With DFT (r2SCAN), we obtain for a Zn atom (bonded to 5 O; 3.89 Å from the defect) at an O vacancy (charge +2; the missing O was bonded to 2 In, 1 Ga and 1 Zn; nearest metals Zn at 2.0 Å, In at 2.4 Å, Ga at 2.6 Å, In at 2.8 Å and Zn at 3.2 Å) in a-InGaZnO4 obtained at a quenching rate of 3 K ps⁻¹ (remark: not checked against measurements; a learned potential made the glass; without the cell's charged background, about 0.2 eV higher per unit of positive charge; with the core hole its sign may differ) a Zn 1s binding energy shift in the initial-state approximation, relative to the Zn mean in the pristine film of -0.20 eV and a ΔEB(Zn 1s, initial state) with respect to the same site in the defect-free cell of -0.05 eV.